{"formula": "Fm-3m PbSe(100) on P63/mmc YCuO2(11-22)", "xc": "r2SCAN+rVV10", "ideal work of separation (W_sep) [J m-2]": 1.24, "closest atomic contact across the interface [Å]": 2.22, "interface dipole (ID) [eV]": -0.0993}
{"formula": "I4/m Ga2Te5(121) on R-3m CuCrO2(01-12)", "xc": "r2SCAN+rVV10", "ideal work of separation (W_sep) [J m-2]": 0.650, "closest atomic contact across the interface [Å]": 2.04, "interface dipole (ID) [eV]": 0.566}
{"formula": "film of hexagonal CdSe(112̄0) on In₂O₃(100)", "xc": "r2SCAN+rVV10 with HSE06 band edges", "VBO (CdSe relative to In₂O₃) [eV]": 2.13, "CBO (CdSe relative to In₂O₃) [eV]": 0.988}
{"formula": "film of BP(111)B on InN(112̄0)", "xc": "r2SCAN+rVV10 with HSE06 band edges", "VBO (BP relative to InN) [eV]": 0.551, "CBO (BP relative to InN) [eV]": 1.82}
{"formula": "P4132 Nb3Al2C(100) on Fm-3m Xe(100)", "xc": "r2SCAN+rVV10", "closest atomic contact across the interface [Å]": 3.08, "interface dipole (ID) [eV]": 0.970}
{"formula": "film of ZnWO₄(010) on SnO₂(100)", "xc": "r2SCAN+rVV10", "ideal work of separation (W_sep) [J m-2]": 0.609, "closest atomic contact across the interface [Å]": 1.97, "interface dipole (ID) [eV]": -0.976}
{"formula": "film of Ba₂In₂O₅(100) on Si(100)", "xc": "r2SCAN+rVV10", "ideal work of separation (W_sep) [J m-2]": 2.71, "closest atomic contact across the interface [Å]": 1.65, "interface dipole (ID) [eV]": -1.22}
{"formula": "Fe1 Ge3 Mn4", "sg": "P3̄1m, trigonal", "xc": "r2SCAN+rVV10", "work of adhesion to Zn(0001) (r2SCAN+rVV10) [J m-2]": 1.82}
{"formula": "Bi2Te2Se on SnS2", "xc": "r2SCAN+rVV10 with HSE06 band edges", "remark": "this method failed a lab check: barrier for holes", "VBO (SnS₂ relative to Bi₂Te₂Se) [eV]": -1.64}
{"formula": "film of Tm(101̄0) on Hf₂S(0001)", "xc": "r2SCAN+rVV10", "ideal work of separation (W_sep) [J m-2]": 3.18, "closest atomic contact across the interface [Å]": 2.48, "contact potential across the interface [eV]": -2.45}
{"formula": "R32 Ga7Te10(01-12) on Pm-3m CsCl(110)", "xc": "r2SCAN+rVV10", "ideal work of separation (W_sep) [J m-2]": 0.259, "closest atomic contact across the interface [Å]": 2.26, "interface dipole (ID) [eV]": 1.45}
{"formula": "film of NiSb(0001) on TlInS₂(0001)", "xc": "r2SCAN+rVV10", "closest atomic contact across the interface [Å]": 2.24, "interface dipole (ID) [eV]": 1.29}
{"formula": "film of NaN₃(011̄2) on WSe₂(0001)", "xc": "r2SCAN+rVV10 with HSE06 band edges", "VBO (NaN₃ relative to WSe₂) [eV]": -1.09, "CBO (NaN₃ relative to WSe₂) [eV]": 2.73}
{"formula": "GaP/AlP on In0.1875Al0.8125P(110)", "xc": "HSE06 with spin–orbit coupling", "CBO (AlP relative to GaP) [eV]": -0.542, "VBO (GaP relative to AlP) [eV]": 0.608, "calculated energy gap of GaP [eV]": 2.10, "calculated energy gap of AlP [eV]": 2.17, "expt.": "the interface of AlP with GaP (zincblende): valence band offset 0.55 eV (GaP's edge is the higher)"}
{"formula": "film of rhombohedral MoS₂(0001) on SrZn₂P₂(0001)", "xc": "r2SCAN+rVV10", "ideal work of separation (W_sep) [J m-2]": 0.410, "closest atomic contact across the interface [Å]": 2.82, "interface dipole (ID) [eV]": -0.109}
{"formula": "LaBi(100)/InGaO₃(101̄2) interface", "xc": "r2SCAN+rVV10 with HSE06 band edges", "remark": "this method failed a lab check: a barrier's change between two metals on one substrate", "electron injection barrier [eV]": -0.369, "hole injection barrier [eV]": 3.67}